[PBEsol ΔSCF on r2SCAN geometries] alpha-Al2O3, Zn replacing Al complexed with C replacing O, charge +1, atom: C with 2 O at 1.56 to 1.57 Å, 1 Zn at 2.01 Å and 2 Al at 2.02 to 2.16 Å, part of the defect (remark: such values missed their lab check; less sure, as charge may have moved towards the hole): C 1s core-level shift with respect to C_Al in the +1 charge state = -5.03 eV
[rev-vdW-DF2//r2SCAN+rVV10] bare RuAl(110) following chlorine adsorption, 12.0 × 10¹⁴ cm⁻² Cl added, removal of one surface atom as AlCl3(g), A = 1.00 nm² per surface cell (remark: not checked against measurements; a rebuilt layer, which a real surface needn't reach; an upper bound; r2SCAN+rVV10's magnetism here may be an artefact): removal energy at the easiest site found, with any ligands taken from the surface = 1.39 eV
[DD-PBE0 on HSE06 geometries] β-Si3N4 (P63/m), Ir on Si's site, charge -1, spin 1, about Cs symmetry, nucleus: N with 3 Si at 1.71 to 1.75 Å, 4.51 Å from the atom with the most spin, mean of 2 alike (remark: the ground state is unsure): ¹⁴N isotropic hyperfine coupling constant = 2.07 MHz, ¹⁴N dipolar HFCC A_dip (A∥ = A_iso + 2A_dip) = 0.33 MHz, ¹⁴N quadrupole coupling constant e²qQ/h = -2.34 MHz, N↑ − N↓ in the atom's Voronoi cell = 0.011 electrons
[PBEsol ΔSCF on HSE06 geometries] Si0.5Ge0.5 grown pseudomorphically on Si(001), Ge atom (bonded to 3 Si at 2.39 to 2.48 Å; 2.0 Å from the defect's centre; 7.8 Å into the Si0.5Ge0.5 from the other interface) at a Si vacancy (charge -2; 7.7 Å into the Si0.5Ge0.5 from the interface) in a stack (remark: atoms' shifts narrowly missed their lab check; one small model of the interface; not converged with the cell's size): Ge 2p core-level shift relative to the mean binding energy inside defect-free Si0.5Ge0.5 = -0.89 eV, initial-state contribution to the Ge 2p core-level shift relative to the mean line position inside defect-free Si0.5Ge0.5 = -0.70 eV, final-state contribution to the Ge 2p binding-energy shift relative to the mean line inside defect-free Si0.5Ge0.5 = -0.19 eV
[G0W0@ωB97X-D3(BJ)//ωB97X-D3(BJ)] gaseous nOctSH, name: 1-octanethiol: binding energy of occupied level 7 counted down from the HOMO, degenerate levels counted once = 12.4 eV, binding energy of occupied level 8 counted down from the HOMO, degenerate levels counted once = 12.9 eV, binding energy of occupied level 9 counted down from the HOMO, degenerate levels counted once = 12.9 eV, binding energy of occupied level 10 counted down from the HOMO, degenerate levels counted once = 13.2 eV, binding energy of occupied level 11 counted down from the HOMO, degenerate levels counted once = 13.9 eV, binding energy of occupied level 12 counted down from the HOMO, degenerate levels counted once = 14.6 eV
[ωB97M-V//ωB97X-D3(BJ)] vapor-phase ligand metathesis of MoI4 with BCl3 giving MoClI3 and BCl2I: Eckart transmission coefficient for the highest-energy transition state at 100 °C = 1, Eckart transmission coefficient for the highest-energy transition state at 200 °C = 1, Eckart transmission coefficient for the highest-energy transition state at 300 °C = 1, Eckart transmission coefficient for the highest-energy transition state at 400 °C = 1
[r2SCAN+rVV10] individual Ni atom on the (110) surface of Cu (remark: this method missed its lab check on barriers): minimum activation energy for surface diffusion by hopping = 0.325 eV, activation energy for adatom hopping in the second easiest direction = 1.477 eV, Ea (exchange mechanism, adatom with surface atom) = 0.344 eV
[HSE06 on r2SCAN geometries] amorphous Ga-Zn oxide (Ga:Zn = 5:1), O atom (bonded to 2 Ga and 1 Zn; 3.59 Å from the defect) at interstitial H (charge +1; as a hydroxyl; nearest metals Ga at 2.5 Å, Ga at 2.6 Å, Ga at 2.6 Å, Ga at 2.7 Å and Ga at 3.3 Å) (remark: such values missed their lab check; a learned potential made the glass; includes a lasting rearrangement of the glass): ¹⁷O quadrupole coupling constant (C_Q) = 5.75 MHz
[HSE06 (partly with r2SCAN force constants) + T-matrix and Boltzmann transport] monoclinic O2Zr (P2_1/c, No. 14), H replacing O, O_3c site, defect charge -1, N_def = 1×10²⁰ cm⁻³, scattering by carriers omitted, directional average (remark: the same calculation in r2SCAN missed its lab check on dopants that give free carriers; the defect's scattering is probably a little low; the change in the bonds probably reaches beyond the atoms calculated; the host's anharmonic force constants fit less well than usual): phonon thermal conductivity at 200 K = 13.5 W/(m·K), phonon thermal conductivity at 400 K = 7.09 W/(m·K), phonon thermal conductivity at 600 K = 5.06 W/(m·K)
[HSE06 ΔSCF on r2SCAN+rVV10 geometries] HfO2(-111) (monoclinic, hydroxylated, 2.3 terminal OH nm⁻² + 2.3 bridging OH nm⁻²), C atom (in C6H17HfN3; bonded to 2 H, N and Hf) of the adsorbed product of the step O-Hf(NMe2)3* + O → O-Hf(NMe2)2(NMeCH2)* + OH (earlier: Hf(NMe2)4 binds at O-H and loses NMe2 as HNMe2), adsorbate coverage of 0.76 per nm² (remark: its lab check passed, but had no case like this; the product may have lower forms; less sure, as electrons probably drifted into a level that the hole pulls down; about the mean of a spin-split line): C 1s BE (vs. E_vac of the adsorbate-free surface, one-point calibration to experiment) = 289.76 eV
[PBEsol on rescaled r2SCAN geometries] Mo (Im-3m, No. 229), cleavage through a sheet of In on Mo sites in the (100) plane, In areal density 2.52 nm⁻², i.e. 1 per 4 in-plane primitive cells, uncharged cell, interlayer spacing 1.58 Å at the cut (remark: not checked against measurements; may be of another magnetic state): change in work of separation per In solute atom vs. the undoped crystal, without surface relaxation = -2.72 eV, maximum traction under rigid separation (estimated at the r2SCAN peak-traction opening) = 37.0 GPa, relative shift of the maximum traction from the pure-crystal value, estimated at the opening of maximum traction in r2SCAN = -12.4 %
[DLPNO-CCSD(T)/CBS//B3LYP-D4 plus ωB97M-V/SMD solvation] the aqueous cleavage of the Si-O bond of SiF3-OSi(OH)3 (a cluster model of SiO2) by HF, no further explicit waters, etchant at 1 mol/L, associative path (remark: this method missed its lab check): G(reactant complex) − G(separated reactants) at 25 °C = 11.7 kJ mol⁻¹, ΔG_TS1 referenced to the separate reactants (Si–F bond making and H transfer, T = 25 °C) = 115.2 kJ mol⁻¹, ΔG of the adduct intermediate with respect to the separate reactants at 25 °C = 23.0 kJ mol⁻¹, ΔG(separated reactants → product complex) at 25 °C = 19.8 kJ mol⁻¹
[r2SCAN+rVV10] a-Ta2O5 functionalized with OH at 4.7 groups/nm², surface O atom (bonded to H and 2 Ta, and to Zr of the adsorbate; donating an H bond to N; 1.7 Å below the adsorbate-free surface's top heavy atom) beside the adsorbed product of the step O-H* + Zr(NMe2)4 → O-Zr(NMe2)3* + HNMe2, adsorbate coverage of 0.79 per nm² (remark: one small patch, and a learned potential made the glass; the surface is metastable, as it has a lower form; the product may have lower forms): O–H bond length = 0.97 angstrom, distance from O to its nearest bonded Ta neighbour = 2.17 angstrom, longest O–Ta bond length = 2.19 angstrom, length of the O-Zr bond to the adsorbed species = 2.71 angstrom, H···N distance of the donated hydrogen bond = 2.39 angstrom
[rev-vdW-DF2] splitting of surface-bound SiHCl3 into surface-bound SiCl3 and H on the Ni/Si-terminated (111) face of NiSi already carrying 1.7 CH2CHCH2 adsorbates per square nanometer, lateral cell area: 1.16 nm²: d(Si–H) at the transition state for the bond being cleaved = 1.56 angstrom, imaginary frequency of the transition state (magnitude, rigid slab) = 78 1/cm, net QTAIM charge on the adsorbate in the transition state = -0.11 e, change in forward activation energy on including zero-point energy = -0.03 eV
[PBEsol ΔSCF on r2SCAN geometries] wurtzite AlN (P6_3mc, No. 186), S replacing N complexed with Be replacing Al, charge 0, atom: Al with 3 N at 1.85 to 1.86 Å and 1 S at 2.24 Å, 2.2 Å from the defect (remark: such values missed their lab check, which had only other elements): Al 2p core-level binding energy shift from the defect-free crystal = 0.15 eV
[PW6B95-D3(BJ)//ωB97X-D3(BJ)] the gas-phase reaction Ru(acac)2(CO) + C6H5OH → RuH(OC6H5)(acac)2(CO), second reactant: a molecular model of a phenolic hydroxyl; surface modeled: an oxidised carbon mask, or a resist; acac: acetylacetonate (remark: not checked against measurements; the saddle lies below the product): activation enthalpy at 298 K relative to the separated reactants on the singlet surface = 120.6 kJ mol⁻¹